Formula  Symmetry  Case  Theory  Remark  Result
Mg6SeS5  C2/m  N replacing S, site 4g at 0 0.33 0  r²SCAN with HSE06 band edges  -  unpaired electrons (charge +1) 0.00; unpaired electrons (charge 0) 1; unpaired electrons (charge -1) 0.00
spinel ZnAl2S4  -  Fe replacing Zn  r²SCAN with HSE06 band edges  -  unpaired electrons (charge +1) 5; unpaired electrons (charge 0) 4; unpaired electrons (charge -1) 3
beta-HfMo2O8  -  O vacancy defect, site 8f at 0.13 0.46 0.66  r²SCAN with HSE06 band edges  further charges may be stable  unpaired electrons (charge +2) 0.00; unpaired electrons (charge +1) 1
Hf3ZrO8  I-42m  interstitial Hf  r²SCAN with HSE06 band edges  further charges may be stable  unpaired electrons (charge +4) 0.00; unpaired electrons (charge +2) 0.00; unpaired electrons (charge +1) 1; unpaired electrons (charge 0) 0.00
SrLaAsSe  R3m  Mn replacing La  r²SCAN+rVV10 with HSE06 band edges  -  unpaired electrons (charge +3) 5
SrSiN2  P21/c  Li on Sr's site  r²SCAN with HSE06 band edges  further charges may be stable  unpaired electrons (charge 0) 1; unpaired electrons (charge -1) 0.00
double perovskite Ba2InTaO6  -  In vacancy defect  r²SCAN with HSE06 band edges  -  unpaired electrons (charge +3) 0.00; unpaired electrons (charge +2) 1; unpaired electrons (charge +1) 0.00; unpaired electrons (charge -3) 0.00
AgMg2GaS4  I-42m  Ag vacancy defect  r²SCAN with HSE06 band edges  further charges may be stable  unpaired electrons (charge 0) 1; unpaired electrons (charge -1) 0.00
Rb2AgNbS4  Fddd  Ag vacancy defect  r²SCAN+rVV10 with HSE06 band edges  -  unpaired electrons (charge +1) 0.00; unpaired electrons (charge 0) 1; unpaired electrons (charge -1) 0.00
NaCuZrS3  Cmcm  Mg replacing Cu  r²SCAN with HSE06 band edges  further charges may be stable  unpaired electrons (charge +1) 0.00; unpaired electrons (charge 0) 1
Ba3Y2O6  I4/mmm  Cl replacing O, site 4e at 0 0 0.3  r²SCAN with HSE06 band edges  further charges may be stable  unpaired electrons (charge +1) 0.00; unpaired electrons (charge 0) 1
alpha-GaAsO4  -  Si replacing Ga  r²SCAN with HSE06 band edges  -  unpaired electrons (charge +1) 0.00; unpaired electrons (charge 0) 1; unpaired electrons (charge -1) 0.00